DFT results

HSE predicts that Mg4Zn4Te3Se5 [P1] has an E_mix (ref. MgZnTe2 and MgZnSe2, both Pm) of 15.29 meV/atom.
GGA-PBEsol gives a (111)-oriented film of titanium aluminum carbide (Ti6Al2C) (about 14 Å thick (on the ordered crystal's own axes), with In for the outermost Al) a maximum spin magnetic moment on a single atom of 0.294 μ_B.
HSE gives beryllium zinc sulfide (BeZn4S5) [R3m] a V/N of 18.8 Å³/atom.
r²SCAN gives intermetallic Pd6CuZn2 (100) [Fmmm] (4.0 Å film) an average DOS within approximately ±0.2 eV of the Fermi level of 0.698 states/eV per atom.
GGA-PBEsol gives Cd2Zn3SSe4 (100) [C2] (9.1 Å film) a CBM depth below vacuum of 4.37 eV.
PET-OMAD-S (machine-learned potential) predicts that LaAgCu [C2/m] has a Hill shear modulus of 27.79 GPa, an E_Hill of 74.54 GPa, a VRH Poisson's ratio of 0.341, a longitudinal wave speed cL in a polycrystal of 3.747 km/s, a transverse elastic wave velocity in the polycrystal of 1.839 km/s and an elastic Debye temperature θD of 223.2 K.
r²SCAN gives intermetallic Sr2PdGa3 [P-6m2] a length of lattice vector a of 4.329 Å and a cell length c of 9.356 Å.
r²SCAN gives neutral H at an interstitial site (H_{i}) in intermetallic SrMg2Pd [Cmcm] (32-atom cell, from the pure elements) a formation energy E_f of -0.47 eV.